First-principles data

La₃MgAl₂ (P4/mmm)
functional: r²SCAN
E_form: -0.29 eV per atom

Cu₁₁Al₉ (P2/m)
functional: r²SCAN
E_form: -0.23 eV per atom

CeRhSi₂ (Cmcm)
functional: r²SCAN
E_form: -0.98 eV per atom

Ag₂SiSeS₂ (Cmc2₁)
functional: r2SCAN+rVV10
E_form: -0.39 eV per atom

Cs₄ZrTe₄ (C2/c)
functional: r²SCAN
E_form: -1.31 eV per atom

YCoW₂O₈ (P1̄)
functional: r2SCAN+U
E_form: -2.47 eV per atom

CaTi₁₆C₈As₇ (P6̄m2)
functional: r²SCAN
E_form: -0.91 eV per atom

Ho₄CdS₂ (Cmcm)
functional: r²SCAN
E_form: -1.43 eV per atom

Be₈HgCd₇Si₁₆As₃₂ (I4̄)
functional: r2SCANh
E_form: -0.21 eV per atom

HgIn2S4 (Fd-3m)
functional: r2SCAN+rVV10
E_form: -0.66 eV per atom

Mg2Sn2AsP3 (C2)
functional: HSE
E_form: -0.39 eV per atom

Sc₆Mg₂C (Fm3̄m)
functional: r2SCAN+rVV10
E_form: -0.23 eV per atom

Ne63Cu (Fm-3m)
functional: rev-vdW-DF2
E_form: 0.03 eV per atom

tetragonal zirconium(IV) oxide
functional: r2SCAN+rVV10
E_form: -3.78 eV per atom
measured: ZrO2 (monoclinic, P21/c): formation enthalpy -261.5 kcal/mol (298 K)

TiNi₂Cu (Pmmn)
functional: r2SCAN+rVV10
E_form: -0.33 eV per atom

ScNiC₂ (P4/nmm)
functional: r²SCAN
E_form: -0.37 eV per atom

ZnBeGe2N4 (Pc)
functional: r2SCAN+rVV10
E_form: -0.58 eV per atom

SrGe₂₆Te₂₇ (Fm3̄m)
functional: HSEsol
E_form: -0.10 eV per atom

Rb2KGdI6 (C2)
functional: r2SCAN+rVV10
E_form: -1.64 eV per atom

chalcopyrite lithium indium disulfide
functional: r²SCAN
E_form: -1.13 eV per atom

Y16Al15RuO48 (P-1)
functional: r2SCAN0
E_form: -3.63 eV per atom

CdC₂N₄H₈S₂Br₂ (Pnma)
functional: r2SCAN+rVV10
E_form: -0.40 eV per atom

Ta3W4 (I4/mmm)
functional: r²SCAN
E_form: -0.11 eV per atom

Cs₄SrSn₃Se₉ (R3)
functional: r2SCAN+rVV10
E_form: -1.16 eV per atom

Mg₄Mn₅Te₃O₁₈ (P1̄)
functional: r2SCAN+U
E_form: -2.07 eV per atom

Y₂In (P6₃/mmc)
functional: r²SCAN
E_form: -0.50 eV per atom

alpha-scandium, no spin
functional: r²SCAN
E_form: 0.04 eV per atom

strontium magnesium tungstate (C2/m)
functional: r²SCAN
E_form: -3.03 eV per atom

Rb₂MnH₆ (Fm3̄m)
functional: r2SCAN+rVV10
E_form: -0.22 eV per atom

Li₃BaAg (P2₁/m)
functional: r2SCAN+rVV10
E_form: -0.05 eV per atom

ordered Cs₀.₇₅K₀.₂₅ (P6₃/mmc)
functional: r2SCAN+rVV10
E_form: 0.00 eV per atom

Y₂AsS (Pnma)
functional: r²SCAN
E_form: -1.97 eV per atom